Mo4AlS8 [F-43m, #216], (111) surface plane, outermost layer Al, subsurface S by DFT-r2SCAN -> work function 5.82 eV
AlCoMn2 [F-43m, #216], (110) surface plane, outermost layer AlCoMn2, subsurface AlCoMn2 by DFT-r2SCAN -> work function 4.77 eV
Nb5Si3 [I4/mcm, #140], (112) surface plane, outermost layer Nb, subsurface 4 Si by DFT-r2SCAN -> work function 4.51 eV
Zn3PtLa [Cmcm, #63], (001) surface plane, outermost layer LaPtZn, subsurface 2 Zn by DFT-r2SCAN -> work function 3.42 eV
InVTi2 [P4/mmm, #123], (101) surface plane, outermost layer Ti, subsurface In by DFT-r2SCAN -> work function 3.73 eV
Rh2PrP2 [P4/nmm, #129], (001) surface plane, outermost layer half a plane of P, subsurface 2 Rh by DFT-r2SCAN -> work function 4.80 eV
β-SrSi2 [I41/amd], (001) surface, ending in Si over Sr by DFT-r2SCAN -> work function 4.53 eV
Y6S5 [C2/m, #12], (001) surface plane, outermost layer 2 S, subsurface 3 Y by DFT-r2SCAN -> work function 4.74 eV